Computed values

Compound & Space group & Case & Method & Remark & Result & measured \\
\hline
ordered Mg$_{0.2}$Zn$_{0.8}$Te & I-4m2 & - & RS-DDH+SOC & - & theoretical band gap 2.04 eV & - \\
Ag$_2$HgGeS$_2$Te$_2$ & C2 & uniaxial [010] strain of -3% & DFT (PBEsol) & doubtful: the gap is so narrow that the bands may be crossed or inverted & theoretical band gap 0.10 eV & - \\
Hf4CN2 & I-4m2 & - & PET-MAD-S 1.6 (machine-learned potential) & - & energy of formation -1.48 eV per atom & - \\
SrAu$_2$Si$_2$ & I4/mmm & at the lattice parameters of LaAu$_2$Si$_2$ & r2SCAN meta-GGA & - & theoretical band gap 0.00 eV & - \\
NbAl & Cm & - & DFT-LDA & - & density of states within about 0.2 eV of the Fermi level 0.613 states/eV per atom & - \\
CoMn$_8$ & I4/mmm & - & PET-OMat-S (machine-learned potential) & not the ground state & elastic constant C44 138.0 GPa; Poisson's ratio (Hill average) 0.175; longitudinal speed of sound in a polycrystal 5.007 km/s; transverse speed of sound in a polycrystal 3.142 km/s; elastic Debye temperature 461.3 K & - \\
WMo$_2$Ru$_5$ & Fmm2 & - & r2SCAN meta-GGA & - & density of states within about 0.2 eV of the Fermi level 0.724 states/eV per atom & - \\
TiAg$_2$ & P4/nmm & - & LDA (VWN) & - & theoretical band gap 0.00 eV & - \\
Rb$_2$MgSiSe$_4$ & I-42m & at the lattice parameters of Rb$_2$MgSiS$_4$ & TASK & - & theoretical smallest direct gap 4.386 eV & - \\
calcium titanium oxide (CaTiO$_3$) & R-3 & - & r2SCAN+D3(BJ)-ATM & - & energy of formation -3.44 eV per atom & CaTiO3 (perovskite, Pnma): formation enthalpy = -1658.5 kJ/mol (298 K) \\
Ag2ZnSiSe2S2 & C2 & - & HSE06 hybrid DFT & - & volume 22.7 Å³ per atom & - \\
W$_2$CoNi & Pmm2 & at the lattice parameters of W$_2$RuNi & r2SCAN meta-GGA & - & density of states within about 0.2 eV of the Fermi level 0.731 states/eV per atom; mean Fermi velocity 3.675 10⁵ m/s & - \\